According to r2SCAN, Ge2Sb2S5 (Cm) has a ΔH$_{f}$ of -0.20 eV per atom. According to PET-OMat-S (machine-learned potential), a neutral Zn-on-Cd antisite (Zn$_{\mathrm{Cd}}$) in ZnCdSeTe (Cm, #8) (under +2.25% of biaxial strain in the (11-20) plane (on the ordered crystal's own axes), 32-atom cell, from the pure elements) has a formation enthalpy of 0.06 eV. At the TPSS level, the neutral O self-interstitial (O$_{\mathrm{i}}$) in wurtzite magnesium oxide (36-atom cell, Mg-rich) (remark: doubtful: it includes the strain energy of another functional's geometry) shows a formation enthalpy of 7.04 eV. At the r2SCAN level, Pb on the Ga site (Pb$_{\mathrm{Ga}}$) in Ga$_{2}$Th (P6/mmm, #191) (under -0.75% of biaxial strain in the (0001) plane, 1 in 16) shows a substitution energy E$_{sub}$ of 1.89 eV. At the r2SCAN level, PtHg2GaPb2 (R-3m) (remark: doubtful: it includes the strain energy of another functional's geometry) shows a ΔH$_{f}$ of -0.05 eV per atom. At the PBE level, a (1 0 0) slab of FeLaSi (P4/nmm, #129) (12.1 Å film) (remark: doubtful) shows an electronic density of states near the Fermi level (within about 0.2 eV) of 1.159 states/eV per atom. According to PET-OMat-S (machine-learned potential), a neutral Ru-on-Al antisite in RuAl (R-3m) (under -1.5% of biaxial strain in the (111) plane, 32-atom cell, Ru-rich) has a formation enthalpy of 0.63 eV. At the LDA level, a (1 0 1) slab of theta-CuAl$_{2}$ (9.5 Å film) shows an E$_{vac}$ − E$_{F}$ of 4.71 eV. According to PBE, Co on the Pt site (Co$_{\mathrm{Pt}}$) in half-Heusler PtTiGe (1 in 8) (remark: doubtful) has a total spin moment m$_{s}$ of the cell of 0.384 μB and a largest local magnetic moment (spin contribution) of 0.046 μB. At the rSCAN level, a (11$\bar{2}$0) slab of AlB2-type tantalum diboride (9.3 Å film) shows an electronic density of states near the Fermi level (within about 0.2 eV) of 0.266 states/eV per atom. At the r2SCAN+SOC level, antifluorite lithium selenide (Fm$\bar{3}$m, #225) shows a theoretical energy band gap of 3.35 eV. At the PBEsol level, a (10-10) film of PtTe2 (about 14 Å thick, with Se for the outermost Te) shows an electronic density of states near the Fermi level (within about 0.2 eV) of 0.417 states/eV per atom.